Computed values

[r²SCAN+U and HSE06] Ni2ZrSnO6 [R3, no. 146]: elastic tensor component C11 = 310 GPa, elastic tensor component C12 = 148 GPa, elastic tensor component C13 = 135 GPa, elastic tensor component C33 = 268 GPa, elastic tensor component C44 = 96.5 GPa, elastic tensor component C14 = -6.0 GPa
[DFT (r2SCAN)] Sr2V2O7 [P-1, no. 2], for T = 300 K: frequency ω at which the normalized cumulative κL of 100 nm grains reaches 50% = 60 cm⁻¹, frequency ω at which the normalized cumulative κL of 100 nm grains reaches 90% = 268 cm⁻¹
[hybrid DFT (HSE06)] cubic Na3SbS4: high-frequency relative permittivity = 4.25, n = 2.06, birefringence Δn = 0.000, sub-gap reflectivity R = 0.120, clamped-ion polarisability = 22.9 Å³ per formula unit
[HSE06 + SOC] SnHPO3 [Cc, no. 9], holes: S (300 K, doping 1e+18 cm⁻³) = 567 uV/K, S (300 K, doping 1e+19 cm⁻³) = 370 uV/K, S (300 K, doping 1e+20 cm⁻³) = 180 uV/K, S (300 K, doping 1e+21 cm⁻³) = 48 uV/K
[r²SCAN+rVV10] Ba2GeP2 [P21/c], at 300 K: frequency ω at which the normalized cumulative κL of 100 nm grains reaches 50% = 43 cm⁻¹, frequency ω at which the normalized cumulative κL of 100 nm grains reaches 90% = 89 cm⁻¹
[HSE06 + SOC] ZnBeSe2 [I-42d, no. 122], CB electrons: maximum PF/τ at 300 K = 8.0 ×10¹⁰ W/(m K² s), maximum PF/τ at 600 K = 27 ×10¹⁰ W/(m K² s), maximum PF/τ at 900 K = 53 ×10¹⁰ W/(m K² s)
[DFT (r2SCAN)] Mn2TiGa [P4/mmm, no. 123], Ga 2p core level, reference: gallium, in space group 64: binding energy relative to the Fermi level = 1115.90 eV, chemical shift of the core level = -0.50 eV, core-level shift in the initial-state approximation = -0.52 eV, core-level shift due to final-state effects = 0.02 eV
[hybrid DFT (HSE06)] Ca3P3N7 [P2/c, no. 13]: high-frequency relative permittivity = 4.14, n = 2.04, birefringence Δn = 0.075, sub-gap reflectivity R = 0.116, clamped-ion polarisability = 19.6 Å³ per formula unit
[DFT (r2SCAN)] ordered Sc2Se2.5S0.5 [C2/m, no. 12]: formation energy from the elements = -1.92 eV atom⁻¹
[HSE06 + SOC] SrYAuSe3 [P21/m], electrons: S (600 K, doping 1e+18 cm⁻³) = -524 uV/K, S (600 K, doping 1e+19 cm⁻³) = -328 uV/K, S (600 K, doping 1e+20 cm⁻³) = -140 uV/K
[PBEsol + SOC] HfCu2P2 [P-3m1, no. 164]: electrical resistivity at 300 K = 20.0 μΩ·cm
[r²SCAN and PBEsol+U] Ba4HfRu3O12 [R-3m, no. 166]: high-frequency relative permittivity = 9.52, n = 3.08, birefringence Δn = 1.257, clamped-ion polarisability = 49.4 Å³ per formula unit
[DFT (r2SCAN)] Sr5Ir3O12 [P-62m, no. 189]: percent change in lattice parameter a per 1% change in volume = 0.37, linear strain along c (%) per 1% increase in volume = 0.25
[DFT (r2SCAN)] ilmenite-type ZnGeO3 [R-3]: root-mean-square displacement of Zn along one axis at 298 K = 0.078 Å, root-mean-square displacement of Ge along one axis at 298 K = 0.060 Å, root-mean-square displacement of O along one axis at 298 K = 0.071 Å
[hybrid DFT (HSE06)] C6H15BrN3NaO3 [P31c, no. 159]: high-frequency relative permittivity = 2.62, n = 1.62, birefringence Δn = 0.030, sub-gap reflectivity R = 0.056, clamped-ion polarisability = 20.2 Å³ per formula unit
[r²SCAN+rVV10] Cu2InGaTe4 [I-4] (remark: without LO-TO splitting): highest optical phonon frequency at Γ = 199 cm⁻¹
[HSE06 + SOC] Péligot's salt (KCrO3Cl), CB electrons (remark: The electrons are so heavy that they may hop rather than move in bands, which the calculation assumes): maximum PF/τ at 300 K = 4.3 ×10¹⁰ W/(m K² s), maximum PF/τ at 600 K = 4.9 ×10¹⁰ W/(m K² s), maximum PF/τ at 900 K = 4.5 ×10¹⁰ W/(m K² s)
[r²SCAN+U] Ca4NiO6 [R-3c, no. 167]: percent change in lattice parameter a per 1% change in volume = 0.36, linear strain along c (%) per 1% increase in volume = 0.28
[DFT (r2SCAN)] LaMg3 [Fm-3m]: superconducting Tc for a Coulomb pseudopotential of 0.10 = 0.00 K, superconducting Tc for a Coulomb pseudopotential of 0.16 = 0.00 K
[DFT (r2SCAN)] Ti2P [P-62m, no. 189]: theoretical band gap = 0.00 eV
[DFT (r2SCAN)] NaPTeO5 [P-1, no. 2]: frequency of the most intense IR-active phonon = 891 cm⁻¹, absolute infrared intensity of the most intense band = 2090 km/mol, summed IR intensity ΣI_IR = 7109 km/mol, highest polar longitudinal optical phonon frequency = 1207 cm⁻¹
[DFT (r2SCAN)] Sn2IF3 [C2221, no. 20] (remark: signs depend on the cell's orientation): d14 coefficient for second-harmonic generation = 0.30 pm/V
[hybrid DFT (HSE06)] CuBS2 [P21]: high-frequency relative permittivity = 6.82, n = 2.61, birefringence Δn = 0.252, sub-gap reflectivity R = 0.199, clamped-ion polarisability = 9.94 Å³ per formula unit
[HSE06 + SOC] SrSn3Te4 [P4/mmm]: intrinsic charge-carrier density (ni, 300 K) = 3.2e+15 cm⁻³, intrinsic charge-carrier density (ni, 600 K) = 3.2e+17 cm⁻³, intrinsic charge-carrier density (ni, 900 K) = 2.8e+18 cm⁻³
[DFT (r2SCAN)] Ca2ZnAsN [P21/m, no. 11]: highest polar longitudinal optical phonon frequency = 679 cm⁻¹
[HSE06 + SOC] NbO(AsO4) [P4/n], electrons: S (300 K, doping 1e+18 cm⁻³) = -513 uV/K, S (300 K, doping 1e+19 cm⁻³) = -317 uV/K, S (300 K, doping 1e+20 cm⁻³) = -141 uV/K, S (300 K, doping 1e+21 cm⁻³) = -35 uV/K
[r²SCAN+U and HSE06] CaV2O5 [Cmcm, no. 63]: high-frequency relative permittivity = 3.30, lattice contribution to the static dielectric constant = 3.74, n = 1.82, birefringence Δn = 0.061, sub-gap reflectivity R = 0.084, clamped-ion polarisability = 11.9 Å³ per formula unit
[r²SCAN + SOC] Bi3SbSe6 [P21/m, no. 11] (remark: The undoped crystal's own electrons and holes change the coefficient by 10 μV/K or more up to 10¹⁸ per cm³ at 600 K and up to 10¹⁹ at 900 K, and the second set's often at heavier doping and lower temperature too. Those values, of which some even have their sign reversed, hang on the gap, and on giving electrons and holes the same relaxation time. r2SCAN usually makes a gap too narrow. HSE06 gives these bands a gap of 0.86 eV): intrinsic charge-carrier density (ni, 600 K) = 2.2e+17 cm⁻³, intrinsic charge-carrier density (ni, 900 K) = 3.9e+18 cm⁻³
[DFT (r2SCAN)] gamma-NaAlO2: NLO coefficient d_powder = 0.00 pm/V, maximum SHG coefficient d for parallel pump and harmonic polarizations = 0.00 pm/V
[r²SCAN+U and HSE06] MgV4O8 [Pm, no. 6]: elastic tensor component C46 = -4.3 GPa
[DFT (r2SCAN)] Sm2SiO4Se [Pbcm], at 300 K: intragrain lattice thermal conductivity along a for a grain size of 100 nm = 1.8 W/(m K), grain-interior phonon thermal conductivity parallel to b at 100 nm grain size = 2.7 W/(m K), lattice thermal conductivity κL of an individual 100 nm crystallite along the c axis = 1.8 W/(m K)
[r²SCAN+U] KNiAsO4 [R-3, no. 148]: average phonon frequency of the K atoms = 130 cm⁻¹, average phonon frequency of the Ni atoms = 226 cm⁻¹, average phonon frequency of the As atoms = 330 cm⁻¹, average phonon frequency of the O atoms = 459 cm⁻¹